Calculated properties

Calculations on ZrPtS4 [C2/m] (+0.75% biaxial strain in the (100) plane) with PBE+D3(BJ) yield a longest distance from S to its first shell of neighbours of 2.570 Å and a strain normal to the (100) plane of -0.579 %.